According to hybrid DFT (HSE06), Ca₃ZnSi₂ [Pnma] has a theoretical band gap of 0.00 eV.
At the r2SCAN+rVV10 level, OsBr₆Cl [C2/c] shows a mean Bader charge (Os) of 1.21 e, a mean Bader charge (Br) of -0.18 e and a mean Bader charge (Cl) of -0.11 e.
According to DFT (r2SCAN), Y₂Mg₃Ag [Pmm2] has a states at the Fermi level per eV per atom of its element (Y 4d) of 1.53 and a states at the Fermi level per eV per atom of its element (Ag 4d) of 0.058.
At the DFT (r2SCAN) level, Zr₄RhGe [I422] shows a colour CIELAB (L*) of 80, a colour CIELAB (a*) of 5, a colour CIELAB (b*) of 5 and a colour CIELAB (C*) of 7.
At the DFT (r2SCAN) level, ZrCu₅ [P6/mmm] shows a unscreened plasma energy of free electrons of 4.59 eV, a least unscreened plasma energy over polarisations of 4.20 eV, a lowest plasmon of 13.79 eV, a plasmonic quality −ε1/ε2 at 633 nm of 0.38, a sunlight absorbed by an opaque piece of 35 % and a daylight through a 10 nm film of 26 %.
According to DFT (r2SCAN), Zr₄CN₃ [R3̄m] has a bulk modulus of 253 GPa.
At the r2SCAN+U+rVV10 level, Li2TlMnCl6 [P-1] shows a magnetisation of 0.19 T.
At the DFT (r2SCAN) level, Cu₄Au₅Ga₂ [C2/m] shows a mean interband ε2 from 800 to 2500 nm of 55.
At the r2SCAN+rVV10 level, Rb₂Sn₂BiAs [P3m1] shows an electron effective mass of 0.36 electron masses.
Measurements on Si (Fd-3m) find a band gap of 1.12 eV (298 K). At the DFT (r2SCAN) level, Si [P21/m] shows a r2SCAN gap without the coupling of 1.01 eV.
According to r2SCAN+rVV10, SrThP₂S₈ [P4₂/mbc] has an electron density of states mass of 3.1 m_e, an effective density of conduction states at 300 K of 1.3e+20 per cm³, a distance to the next conduction band of 0.00 eV, a hole mass of 3.1 m_e, a hole density of states mass of 6.4 m_e and an effective density of valence states at 300 K of 4e+20 per cm³.
At the r2SCAN+rVV10 level, C₈H₁₄N₂O₇ [P1̄] shows a mean Bader charge (C) of 0.81 e, a mean Bader charge (H) of 0.36 e, a mean Bader charge (O) of -1.25 e and a mean Bader charge (N) of -1.36 e.
According to DFT (r2SCAN), Sr₂MnCu₃Ge₄ [P4̄m2] has a nearest neighbours (Cu–Ge) of 2.51 Å, a nearest neighbours (Mn–Ge) of 2.53 Å and a nearest neighbours (Sr–Cu) of 3.26 Å.
At the DFT (r2SCAN) level, Ta₂Mn₃Os [R3̄m] shows a mean Bader basin volume (Ta) of 15.2 Å³, a mean Bader basin volume (Mn) of 11.9 Å³ and a mean Bader basin volume (Os) of 20.1 Å³.
At the hybrid DFT (HSE06) level, Sn₂SbSe₄ [Fdd2] shows a theoretical band gap of 0.00 eV.
At the r2SCAN + SOC level, Pb₂B₂O₅ [P1] shows a valence spin splitting of 4 meV, a valence spin splitting coefficient α of 0.08 eV Å, a conduction spin splitting of 25 meV and a conduction spin splitting coefficient α of 0.19 eV Å.
At the r2SCAN+rVV10 shifted to the HSE06 gap level, DyPSe₄ [P1̄] (remark: 4f levels left out) shows a theoretical onset above band gap of 0.44 eV, an onset of direct absorption at 10 per μm of 3.12 eV, a direct absorption at 589 nm of 0.60 per μm and an efficiency of an ideal solar cell 0.5 μm thick by direct absorption of 14.9 %.
At the DFT (r2SCAN) level, La6Ag3Au [P21/m] shows an electrons per atom (filled shells, Au 5d) of 9.5 and a band centre from the Fermi level (filled shells, Au 5d) of -4.93 eV.
At the DFT (r2SCAN) level, MgFe₅Rh₆ [Immm] shows a mean Bader basin volume (Mg) of 4.8 Å³, a mean Bader basin volume (Fe) of 10.5 Å³ and a mean Bader basin volume (Rh) of 17.6 Å³.
At the DFT (r2SCAN) level, La₃CoGaS₇ [P6₃] shows a quadrupole coupling size (Co) of 94.7 MHz, a highest NQR line (Co) of 19.9 MHz, a field gradient Vzz (Ga) of -0.69 ×10²¹ V/m², a field gradient's asymmetry (Ga) of 0.16, a quadrupole coupling size (Ga) of 2.84 MHz and a highest NQR line (Ga) of 1.43 MHz.
According to hybrid DFT (HSE06), C₄H₄N₂NiO₁₀V₄ [Cmcm] has a theoretical least direct gap of 1.66 eV.
At the DFT (r2SCAN) level, Rb₂SrV₄O₁₂ [P4/nbm] shows a bulk over shear modulus of 1.92, a longitudinal sound speed of 4.83 km/s, a transverse sound speed of 2.68 km/s, a mean sound speed of 2.98 km/s, a Debye temperature of 341 K and a minimum lattice thermal conductivity of 0.83 W/(m K).
At the DFT (r2SCAN) level, Li₂YbNb₂O₇ [Imm2] shows a states at the Fermi level of 0.45 per eV per atom.
At the DFT (r2SCAN) level, ScMoRh6 [P4/mmm] shows a bulk modulus of 245 GPa.
According to DFT (r2SCAN), Sc₄IrAg₃ [P4/mmm] has an absorption of a small sphere in water (400 to 700 nm) of 25 μm²/μm³ and an absorption of a small sphere in water (700 to 1350 nm) of 9.5 μm²/μm³.
According to DFT (r2SCAN), Pd₈In₂Ga [Immm] has a nearest neighbours (Pd–Ga) of 2.44 Å, a nearest neighbours (Pd–In) of 2.72 Å and a nearest neighbours (Pd–Pd) of 2.77 Å.
According to DFT (r2SCAN), Zn₅In [C2/m] has an elastic constant (C44) of 29.0 GPa, an elastic constant (C55) of 19.9 GPa, an elastic constant (C66) of 10.2 GPa, an elastic constant (C15) of -30.1 GPa, an elastic constant (C25) of -1.4 GPa and an elastic constant (C35) of -13.0 GPa.
At the r2SCAN+rVV10 level, Cs₃YBi₂ [Ibam] shows a mean Bader charge (Cs) of 0.68 e, a mean Bader charge (Y) of 1.61 e and a mean Bader charge (Bi) of -1.83 e.
According to DFT (r2SCAN), Ca₂TiPt₄Ge₃ [P4̄m2] has an electrons per atom (filled shells, Ge 4p) of 3.2 and a band centre from the Fermi level (filled shells, Ge 4p) of -3.81 eV.
At the DFT (r2SCAN) level, Sr₄Ag₃Au₅ [Pm] shows a mean Bader charge (Sr) of 1.42 e, a mean Bader charge (Ag) of -0.38 e and a mean Bader charge (Au) of -0.91 e.
At the r2SCAN+U level, Sr3MnSi2O8 [P-3m1] shows a shear modulus of 56.0 GPa, a Young's modulus of 143 GPa, a Poisson ratio of 0.28, a density of 4.52 g/cm³, a hydrostatic bulk modulus of 106 GPa and a universal anisotropy index of 0.38.
According to r2SCAN+rVV10, LiAlS₃O₆Cl₄ [Pnma] has an electrons per atom (filled shells, Al 3p) of 0.8, a band centre from the valence band top (filled shells, Al 3p) of -2.11 eV, an electrons per atom (filled shells, S 3p) of 2.2, a band centre from the valence band top (filled shells, S 3p) of -5.13 eV, an electrons per atom (filled shells, Cl 3p) of 5.5 and a band centre from the valence band top (filled shells, Cl 3p) of -1.08 eV.